{"compound": "Hf6RhAl2", "space_group": "P-62m", "method": "r2SCAN meta-GGA", "interband ε2 (0.5 eV)": 53, "interband ε2 (0.75 eV)": 33, "interband ε2 (1 eV)": 23, "interband ε2 (1.25 eV)": 22, "interband ε2 (1.5 eV)": 20, "interband ε2 (2 eV)": 19}
{"compound": "WPt6In", "space_group": "P4/mmm", "method": "r2SCAN meta-GGA", "interband ε2 (3 eV)": 20, "interband ε2 (5 eV)": 6.9}
{"compound": "LaGa3Ge", "space_group": "Cmcm, orthorhombic", "method": "r2SCAN meta-GGA", "interband ε2 (0.5 eV)": 50, "interband ε2 (0.75 eV)": 53, "interband ε2 (1 eV)": 40, "interband ε2 (1.25 eV)": 35, "interband ε2 (1.5 eV)": 30, "interband ε2 (2 eV)": 31}
{"compound": "Sc2PdAl3", "space_group": "P63/mmc", "method": "r2SCAN meta-GGA", "interband ε2 (3 eV)": 9.8, "interband ε2 (5 eV)": 12}
{"compound": "ScCoAl4", "space_group": "Pmma", "method": "r2SCAN meta-GGA", "interband ε2 (0.5 eV)": 24, "interband ε2 (0.75 eV)": 29, "interband ε2 (1 eV)": 37, "interband ε2 (1.25 eV)": 45, "interband ε2 (1.5 eV)": 43, "interband ε2 (2 eV)": 24}
{"compound": "CeGdAs", "space_group": "I4/mmm", "method": "r2SCAN meta-GGA", "interband ε2 (3 eV)": 13, "interband ε2 (5 eV)": 8.0}
{"compound": "MgZn3Al", "space_group": "P21/m", "method": "r2SCAN meta-GGA", "interband ε2 (3 eV)": 11, "interband ε2 (5 eV)": 1.9}
{"compound": "ZrVS4", "space_group": "C2/m, monoclinic", "method": "r2SCAN+rVV10", "interband ε2 (3 eV)": 6.5, "interband ε2 (5 eV)": 6.6}
{"compound": "Pd7Te3", "space_group": "C2/m", "method": "r2SCAN meta-GGA", "interband ε2 (3 eV)": 11, "interband ε2 (5 eV)": 6.4}
{"compound": "TiRh4", "space_group": "I4/m, tetragonal", "method": "r2SCAN meta-GGA", "interband ε2 (3 eV)": 24, "interband ε2 (5 eV)": 6.1}
{"compound": "Sr4PdBi2Sb2", "space_group": "C2/m, monoclinic", "method": "r2SCAN+rVV10", "interband ε2 (3 eV)": 11, "interband ε2 (5 eV)": 6.0}
{"compound": "YbCu4In", "space_group": "F-43m", "method": "r2SCAN meta-GGA", "interband ε2 (0.5 eV)": 57, "interband ε2 (0.75 eV)": 41, "interband ε2 (1 eV)": 22, "interband ε2 (1.25 eV)": 23, "interband ε2 (1.5 eV)": 24, "interband ε2 (2 eV)": 40}
{"compound": "NbCoIrAl", "space_group": "F-43m, cubic", "method": "r2SCAN meta-GGA", "interband ε2 (0.5 eV)": 0.03, "interband ε2 (0.75 eV)": 0.16, "interband ε2 (1 eV)": 8.0, "interband ε2 (1.25 eV)": 13, "interband ε2 (1.5 eV)": 13, "interband ε2 (2 eV)": 26}
{"compound": "YAu7Ga5", "space_group": "Imm2", "method": "r2SCAN meta-GGA", "interband ε2 (0.5 eV)": 158, "interband ε2 (0.75 eV)": 97, "interband ε2 (1 eV)": 72, "interband ε2 (1.25 eV)": 52, "interband ε2 (1.5 eV)": 40, "interband ε2 (2 eV)": 21}
{"compound": "Ca4RhPd3", "space_group": "P4/mmm, tetragonal", "method": "r2SCAN meta-GGA", "interband ε2 (3 eV)": 4.8, "interband ε2 (5 eV)": 3.1}
{"compound": "Ca2Au4Zn5", "space_group": "Fmmm, orthorhombic", "method": "r2SCAN meta-GGA", "interband ε2 (3 eV)": 7.2, "interband ε2 (5 eV)": 4.6}
{"compound": "Na3Sr7Pt2", "space_group": "Cmmm, orthorhombic", "method": "r2SCAN meta-GGA", "interband ε2 (0.5 eV)": 50, "interband ε2 (0.75 eV)": 33, "interband ε2 (1 eV)": 27, "interband ε2 (1.25 eV)": 18, "interband ε2 (1.5 eV)": 11, "interband ε2 (2 eV)": 4.7}
{"compound": "Cu6InO8", "space_group": "Fm-3m, cubic", "method": "r2SCAN meta-GGA", "interband ε2 (0.5 eV)": 8.8, "interband ε2 (0.75 eV)": 6.3, "interband ε2 (1 eV)": 8.7, "interband ε2 (1.25 eV)": 7.6, "interband ε2 (1.5 eV)": 5.8, "interband ε2 (2 eV)": 2.5}
{"compound": "AgAu5Zn6", "space_group": "Cmmm, orthorhombic", "method": "r2SCAN meta-GGA", "interband ε2 (0.5 eV)": 52, "interband ε2 (0.75 eV)": 22, "interband ε2 (1 eV)": 9.4, "interband ε2 (1.25 eV)": 5.6, "interband ε2 (1.5 eV)": 4.1, "interband ε2 (2 eV)": 9.8}
{"compound": "Mg15Cu", "space_group": "P-6m2, hexagonal", "method": "r2SCAN meta-GGA", "interband ε2 (3 eV)": 2.8, "interband ε2 (5 eV)": 0.60}
{"compound": "EuMn2Sb2", "space_group": "P-3m1, trigonal", "method": "r2SCAN+rVV10", "interband ε2 (0.5 eV)": 7.4, "interband ε2 (0.75 eV)": 5.9, "interband ε2 (1 eV)": 3.9, "interband ε2 (1.25 eV)": 4.2, "interband ε2 (1.5 eV)": 5.0, "interband ε2 (2 eV)": 9.3}
{"compound": "Sc2Sn3Bi", "space_group": "I41/amd, tetragonal", "method": "r2SCAN meta-GGA", "interband ε2 (3 eV)": 18, "interband ε2 (5 eV)": 8.6}
{"compound": "Hf2Ir5GaB2", "space_group": "P4/mbm", "method": "r2SCAN meta-GGA", "interband ε2 (3 eV)": 18, "interband ε2 (5 eV)": 10}
{"compound": "NdCuIn", "space_group": "P-62m", "method": "r2SCAN meta-GGA", "interband ε2 (3 eV)": 17, "interband ε2 (5 eV)": 7.2}